Computed values

formula & space group & case & theory & remark & result \\
\hline
wurtzite AlN & - & manganese replacing aluminum, charge -1, spin 5/2, about C3v symmetry, nucleus: N with 4 Al at 1.89 to 1.90 Å, 3.09 Å from the atom with the most spin & PBEsol on HSE06 geometries & - & isotropic part of the nitrogen-14 hyperfine tensor 1.23 MHz; dipolar hyperfine coupling T of ¹⁴N (A∥ = A$_{iso}$ + 2T) 0.30 MHz; ¹⁴N nuclear quadrupole coupling constant -0.02 MHz; net unpaired spin inside the atomic Voronoi polyhedron 0.019 electrons \\
beta-Si$_3$N$_4$ & - & aluminum-silicon pair (Al$_\text{Si}$–Si$_\text{N}$), charge +1, spin 1/2, on the N site with 3 Si at a mean 1.73 Å, about C1 symmetry, nucleus: N with 3 Si at 1.72 to 1.73 Å, 3.09 Å from the atom with the most spin & r²SCAN on HSE06 geometries & this charge is never the stable one; in a test radical the isotropic part was over 25% off the all-electron value & isotropic part of the nitrogen-14 hyperfine tensor 11.9 MHz; dipolar hyperfine coupling T of ¹⁴N (A∥ = A$_{iso}$ + 2T) 2.34 MHz \\
BN & F-43m & Si on B's site, charge 0, spin 1/2, about C3v symmetry, nucleus: N with 3 B at 1.58 Å and 1 Si at 1.69 Å, 1.69 Å from the atom with the most spin & DFT-HSE06 & this charge is never the stable one; the cell is far too small for this state & isotropic part of the nitrogen-14 hyperfine tensor 25.0 MHz; dipolar hyperfine coupling T of ¹⁴N (A∥ = A$_{iso}$ + 2T) 0.06 MHz; ¹⁴N nuclear quadrupole coupling constant -0.65 MHz; EFG asymmetry parameter η 0.00; net unpaired spin inside the atomic Voronoi polyhedron 0.008 electrons; s contribution to the site's PAW-sphere spin magnetisation 0.007 electrons \\
wurtzite GaN & - & calcium-phosphorus pair (Ca$_\text{Ga}$–P$_\text{N}$), charge 0, spin 1/2, about C3v symmetry, nucleus: N with 3 Ga at 1.88 to 1.91 Å and 1 Ca at 2.18 Å, 3.56 Å from the atom with the most spin, mean of 3 alike & PBEsol on HSE06 geometries & - & isotropic part of the nitrogen-14 hyperfine tensor 0.80 MHz; dipolar hyperfine coupling T of ¹⁴N (A∥ = A$_{iso}$ + 2T) 1.46 MHz; ¹⁴N nuclear quadrupole coupling constant -2.80 MHz; net unpaired spin inside the atomic Voronoi polyhedron 0.028 electrons \\
corundum (Al$_2$O$_3$) & - & fluorine-nitrogen pair (F$_\text{O}$–N$_\text{O}$), charge +1, spin 1/2, about C1 symmetry, nucleus: N with 4 Al at 1.88 to 2.10 Å, part of the defect and with the most spin & r²SCAN on HSE06 geometries & in a test radical the isotropic part was over 25% off the all-electron value & isotropic part of the nitrogen-14 hyperfine tensor 44.4 MHz; dipolar hyperfine coupling T of ¹⁴N (A∥ = A$_{iso}$ + 2T) 38.3 MHz \\
zircon-type ZrSiO$_4$ & - & nitrogen-nitrogen pair (N$_\text{O}$–N$_\text{O}$), charge +1, spin 1/2, about C1 symmetry, nucleus: N with 1 N at 1.36 Å, 1 Si at 1.78 Å and 1 Zr at 2.16 Å, part of the defect and with the most spin & DD-PBE0 on HSE06 geometries & a lower, rearranged state exists & isotropic part of the nitrogen-14 hyperfine tensor 28.2 MHz; dipolar hyperfine coupling T of ¹⁴N (A∥ = A$_{iso}$ + 2T) 30.7 MHz; ¹⁴N nuclear quadrupole coupling constant -4.05 MHz; net unpaired spin inside the atomic Voronoi polyhedron 0.598 electrons \\
4H-SiC & P63mc & Mg on Si's site next to N on C's site, 4H polytype, charge 0, spin 1/2, on the hexagonal site of C and the quasi-cubic site of Si, about C1 symmetry, nucleus: N with 3 Si at 1.82 to 1.83 Å and 1 Mg at 2.07 Å, part of the defect, 3.48 Å from the atom with the most spin & r²SCAN on HSE06 geometries & in a test radical the isotropic part was over 25% off the all-electron value & isotropic part of the nitrogen-14 hyperfine tensor 0.35 MHz; dipolar hyperfine coupling T of ¹⁴N (A∥ = A$_{iso}$ + 2T) 0.55 MHz \\